1. Os/AlGaSb₂(110): r2SCAN γ_int 1.44 J m⁻²
2. Hf5Ge3 on SiGe(001): r2SCAN γ_int 0.819 J m⁻²